Calculated properties

compound, space group, method, result
Sr3Nb4O12, Im-3, r2SCAN meta-GGA, shear modulus of elasticity 106 GPa; Young's modulus of elasticity 266 GPa
Mg1 Ni1 Pt1 S4 Zn1, P4_2mc, r²SCAN+rVV10, atomic volume 19.3 A^3/atom